Calculated properties

2×1 reconstructed Si0.5Ge0.5(100) surface, each dimer atom bearing one H, with O added at a density of 3.3 per square nanometre, recoil ejection of O from the surface, O bonded to 2 Si atoms of the slab and 1.36 Å lower than the highest atom, initial velocity along the outward normal, 1.22 nm² supercell, T = 0 K / r2SCAN molecular dynamics (remark: not checked against measurements) / recoil energy threshold 12.0 eV / ratio of the recoil energy threshold to the removal energy with atoms held fixed 1.40